Simulation summary

At the DFT-r2SCAN level, triclinic cadmium pyroborate (Cd2B2O5) (P-1) shows a phononic thermal conductivity κph parallel to the crystallographic a axis at 300 K from the BTE at the r2SCAN level of 2.77 W m-1 K-1, a b-axis lattice thermal conductivity at 300 K from the Boltzmann transport equation with r2SCAN of 2.32 W m-1 K-1, a κph ∥ c (300 K, BTE, r2SCAN) of 2.19 W m-1 K-1, a κ-weighted median phonon MFP (r2SCAN, BTE, 300 K) of 16.1 nm, a κL (avg., isotopically pure, 300 K, r2SCAN-BTE) of 2.45 W m-1 K-1 and a four-phonon scattering rate of heat-carrying phonons normalized to their total rate at 300 K (Boltzmann equation, r2SCAN functional) of 20.6 %.

At the DFT-r2SCAN level, BaIn2Te2S2 (Cccm) shows a phononic thermal conductivity κph parallel to the crystallographic a axis at 300 K from the BTE at the r2SCAN level of 1.84 W m-1 K-1, a b-axis lattice thermal conductivity at 300 K from the Boltzmann transport equation with r2SCAN of 0.84 W m-1 K-1, a κph ∥ c (300 K, BTE, r2SCAN) of 0.73 W m-1 K-1, a κ-weighted median phonon MFP (r2SCAN, BTE, 300 K) of 14.9 nm, a κL (avg., isotopically pure, 300 K, r2SCAN-BTE) of 1.14 W m-1 K-1 and a four-phonon scattering rate of heat-carrying phonons normalized to their total rate at 300 K (Boltzmann equation, r2SCAN functional) of 13.3 %.

As measured, CuGaTe2 (I-42d) has a thermal conductivity of 0.064 W/(cm K) (chalcopyrite). According to DFT-r2SCAN, chalcopyrite copper gallium telluride has a phononic thermal conductivity κph parallel to the crystallographic a axis at 300 K from the BTE at the r2SCAN level of 11.82 W m-1 K-1, a b-axis lattice thermal conductivity at 300 K from the Boltzmann transport equation with r2SCAN of 11.82 W m-1 K-1, a κph ∥ c (300 K, BTE, r2SCAN) of 11.86 W m-1 K-1, a κ-weighted median phonon MFP (r2SCAN, BTE, 300 K) of 170.9 nm, a κL (avg., isotopically pure, 300 K, r2SCAN-BTE) of 12.07 W m-1 K-1 and a four-phonon scattering rate of heat-carrying phonons normalized to their total rate at 300 K (Boltzmann equation, r2SCAN functional) of 15.0 %.

According to DFT-r2SCAN, trigonal BaSr2O3 (P-3m1) has a phononic thermal conductivity κph parallel to the crystallographic a axis at 300 K from the BTE at the r2SCAN level of 4.24 W m-1 K-1, a b-axis lattice thermal conductivity at 300 K from the Boltzmann transport equation with r2SCAN of 4.24 W m-1 K-1, a κph ∥ c (300 K, BTE, r2SCAN) of 4.15 W m-1 K-1, a κ-weighted median phonon MFP (r2SCAN, BTE, 300 K) of 19.1 nm, a κL (avg., isotopically pure, 300 K, r2SCAN-BTE) of 4.22 W m-1 K-1 and a four-phonon scattering rate of heat-carrying phonons normalized to their total rate at 300 K (Boltzmann equation, r2SCAN functional) of 10.5 %.

According to r2SCAN+rVV10, tetragonal La4Te7 (P-42m) (remark: without scattering by electrons; metallic, and in good metals electrons carry most of the heat; the lattice part leaves out scattering by electrons, so may be too high) has a phononic thermal conductivity κph parallel to the crystallographic a axis at 300 K from the BTE at the r2SCAN level of 3.10 W m-1 K-1, a b-axis lattice thermal conductivity at 300 K from the Boltzmann transport equation with r2SCAN of 3.10 W m-1 K-1, a κph ∥ c (300 K, BTE, r2SCAN) of 2.33 W m-1 K-1, a κL (avg., isotopically pure, 300 K, r2SCAN-BTE) of 2.90 W m-1 K-1 and a phonon thermal conductivity κph in the direction where it is highest, from the Boltzmann equation with r2SCAN at 300 K of 3.10 W m-1 K-1.

According to DFT-r2SCAN, orthorhombic scandium tellurate (Sc2TeO6) (P212121) has a phononic thermal conductivity κph parallel to the crystallographic a axis at 300 K from the BTE at the r2SCAN level of 6.26 W m-1 K-1, a b-axis lattice thermal conductivity at 300 K from the Boltzmann transport equation with r2SCAN of 6.51 W m-1 K-1, a κph ∥ c (300 K, BTE, r2SCAN) of 6.02 W m-1 K-1, a κ-weighted median phonon MFP (r2SCAN, BTE, 300 K) of 46.3 nm, a κL (avg., isotopically pure, 300 K, r2SCAN-BTE) of 6.33 W m-1 K-1 and a four-phonon scattering rate of heat-carrying phonons normalized to their total rate at 300 K (Boltzmann equation, r2SCAN functional) of 2.2 %.

According to r2SCAN+rVV10, stannite CZGS (I-42m) has a phononic thermal conductivity κph parallel to the crystallographic a axis at 300 K from the BTE at the r2SCAN level of 10.76 W m-1 K-1, a b-axis lattice thermal conductivity at 300 K from the Boltzmann transport equation with r2SCAN of 10.76 W m-1 K-1, a κph ∥ c (300 K, BTE, r2SCAN) of 9.32 W m-1 K-1, a κ-weighted median phonon MFP (r2SCAN, BTE, 300 K) of 168.5 nm, a κL (avg., isotopically pure, 300 K, r2SCAN-BTE) of 10.42 W m-1 K-1 and a four-phonon scattering rate of heat-carrying phonons normalized to their total rate at 300 K (Boltzmann equation, r2SCAN functional) of 15.0 %.

At the r2SCAN+rVV10 level, tetragonal CaHgCd2Se4 (I-42m) shows a phononic thermal conductivity κph parallel to the crystallographic a axis at 300 K from the BTE at the r2SCAN level of 0.66 W m-1 K-1, a b-axis lattice thermal conductivity at 300 K from the Boltzmann transport equation with r2SCAN of 0.66 W m-1 K-1, a κph ∥ c (300 K, BTE, r2SCAN) of 0.57 W m-1 K-1, a κ-weighted median phonon MFP (r2SCAN, BTE, 300 K) of 4.8 nm, a κL (avg., isotopically pure, 300 K, r2SCAN-BTE) of 0.63 W m-1 K-1 and a four-phonon scattering rate of heat-carrying phonons normalized to their total rate at 300 K (Boltzmann equation, r2SCAN functional) of 35.7 %.